First-principles data

RPBE run on Fe13Ge3 (100) [Pm-3m] (remark: on the Fe side of (100), next to Fe) finished: RPBE energy barrier for dissociative chemisorption of N2(g) = 1.02 eV, activation barrier E_a for N2(ads) dissociation calculated with the RPBE functional = 1.26 eV, RPBE energy of the N2 dissociation transition state relative to the gas-phase molecule and clean surface = 1.02 eV, dissociative chemisorption energy of N2 with fragments on neighbouring sites at the RPBE level = 0.23 eV
RPBE run on Mo2NiP [C2/m], (110) surface (remark: on (110), next to Mo and Ni) finished: RPBE energy barrier for dissociative chemisorption of N2(g) = 1.33 eV, activation barrier E_a for N2(ads) dissociation calculated with the RPBE functional = 1.78 eV, RPBE energy of the N2 dissociation transition state relative to the gas-phase molecule and clean surface = 1.33 eV, dissociative chemisorption energy of N2 with fragments on neighbouring sites at the RPBE level = -0.77 eV
RPBE run on Hf2ZnN (0001) [P63/mmc] (remark: on the Hf side of (0001), with the saddle 1.31 eV below the gas) finished: RPBE energy barrier for dissociative chemisorption of N2(g) = 0.00 eV
RPBE run on ScHf3Si4 [Pmm2], (001) surface (remark: on the Sc side of (001), next to Sc and Si) finished: RPBE energy barrier for dissociative chemisorption of N2(g) = 0.49 eV, dissociative chemisorption energy of N2 with fragments on neighbouring sites at the RPBE level = -1.65 eV
RPBE run on CaCu4Ga2 (310) [P42/mnm] (remark: on (310), next to Ca, Cu and Ga) finished: RPBE energy barrier for dissociative chemisorption of N2(g) = 1.84 eV, activation barrier E_a for N2(ads) dissociation calculated with the RPBE functional = 1.95 eV, RPBE energy of the N2 dissociation transition state relative to the gas-phase molecule and clean surface = 1.839 eV, dissociative chemisorption energy of N2 with fragments on neighbouring sites at the RPBE level = 0.35 eV
RPBE run on CoNi8 (301) [I4/mmm] (remark: on (301), next to Co and Ni) finished: RPBE energy barrier for dissociative chemisorption of N2(g) = 2.07 eV, activation barrier E_a for N2(ads) dissociation calculated with the RPBE functional = 2.23 eV, RPBE energy of the N2 dissociation transition state relative to the gas-phase molecule and clean surface = 2.065 eV, dissociative chemisorption energy of N2 with fragments on neighbouring sites at the RPBE level = 0.31 eV
RPBE run on Hf3O [R-3c], (11-23) surface (remark: on (11−23), with the saddle 2.62 eV below the gas) finished: RPBE energy barrier for dissociative chemisorption of N2(g) = 0.00 eV
RPBE run on CaIrAl4Si2 (102) [P4/mmm] (remark: on (102), next to Al and Si) finished: RPBE energy barrier for dissociative chemisorption of N2(g) = 1.95 eV
RPBE run on Ca2Rh3Zn (01-12) [R-3m] (remark: on (01−12), next to Ca and Rh) finished: RPBE energy barrier for dissociative chemisorption of N2(g) = 1.47 eV, activation barrier E_a for N2(ads) dissociation calculated with the RPBE functional = 2.37 eV, RPBE energy of the N2 dissociation transition state relative to the gas-phase molecule and clean surface = 1.47 eV, dissociative chemisorption energy of N2 with fragments on neighbouring sites at the RPBE level = 0.93 eV
RPBE run on Mn3FeAl4 (104) [P4/mmm] (remark: on (104), next to Al and Mn) finished: RPBE energy barrier for dissociative chemisorption of N2(g) = 1.36 eV, activation barrier E_a for N2(ads) dissociation calculated with the RPBE functional = 1.61 eV, RPBE energy of the N2 dissociation transition state relative to the gas-phase molecule and clean surface = 1.36 eV, dissociative chemisorption energy of N2 with fragments on neighbouring sites at the RPBE level = -0.27 eV
RPBE run on Hf4NbN4 (001) [I4/m] (remark: on (001), nearest to Hf) finished: RPBE energy barrier for dissociative chemisorption of N2(g) = 0.20 eV
RPBE run on Sc12ZrAl3 (10-11) [P-6m2] (remark: on the second side of (10−11), with the saddle 2.77 eV below the gas) finished: RPBE energy barrier for dissociative chemisorption of N2(g) = 0.00 eV
RPBE run on Ti3Zn2N (221) [P4132] (remark: on the Zn side of (221)) finished: RPBE energy barrier for dissociative chemisorption of N2(g) = 0.00 eV
RPBE run on Zr10ReSb5 [I422], (110) surface (remark: on the Zr side of (110), with the saddle 2.35 eV below the gas) finished: RPBE energy barrier for dissociative chemisorption of N2(g) = 0.00 eV
RPBE run on FeB2 [Pnma], (100) surface (remark: on (100), next to B and Fe) finished: RPBE energy barrier for dissociative chemisorption of N2(g) = 1.17 eV, dissociative chemisorption energy of N2 with fragments on neighbouring sites at the RPBE level = 0.88 eV, RPBE energy of the N2 dissociation transition state relative to the gas-phase molecule and clean surface = 1.172 eV
RPBE run on Mn2ZnGa (111) [P4/mmm] (remark: on (111), next to Ga, Mn and Zn) finished: RPBE energy barrier for dissociative chemisorption of N2(g) = 2.12 eV, RPBE energy of the N2 dissociation transition state relative to the gas-phase molecule and clean surface = 2.118 eV
RPBE run on BaZn [Pm-3m], (110) surface (remark: on (110), next to Ba and Zn) finished: RPBE energy barrier for dissociative chemisorption of N2(g) = 0.96 eV, dissociative chemisorption energy of N2 with fragments on neighbouring sites at the RPBE level = -0.68 eV, RPBE energy of the N2 dissociation transition state relative to the gas-phase molecule and clean surface = 0.964 eV
RPBE run on Ag13In2 [P-1], (11-3) surface (remark: on (11−3), next to Ag and In) finished: RPBE energy barrier for dissociative chemisorption of N2(g) = 5.64 eV, dissociative chemisorption energy of N2 with fragments on neighbouring sites at the RPBE level = 5.44 eV, RPBE energy of the N2 dissociation transition state relative to the gas-phase molecule and clean surface = 5.637 eV
RPBE run on YIrZn2 [Cmcm], (010) surface (remark: on (010), next to Y and Zn) finished: RPBE energy barrier for dissociative chemisorption of N2(g) = 1.43 eV, activation barrier E_a for N2(ads) dissociation calculated with the RPBE functional = 1.64 eV, RPBE energy of the N2 dissociation transition state relative to the gas-phase molecule and clean surface = 1.426 eV, dissociative chemisorption energy of N2 with fragments on neighbouring sites at the RPBE level = 0.64 eV
RPBE run on Hf2CuGa3 (111) [Cm] (remark: on the HfGa side of (111), next to Ga and Hf) finished: RPBE energy barrier for dissociative chemisorption of N2(g) = 0.23 eV, activation barrier E_a for N2(ads) dissociation calculated with the RPBE functional = 0.71 eV, RPBE energy of the N2 dissociation transition state relative to the gas-phase molecule and clean surface = 0.23 eV, dissociative chemisorption energy of N2 with fragments on neighbouring sites at the RPBE level = -2.14 eV
RPBE run on NbMo5 [Cmmm], (001) surface (remark: on the NbMo2 side of (001)) finished: RPBE energy barrier for dissociative chemisorption of N2(g) = 0.00 eV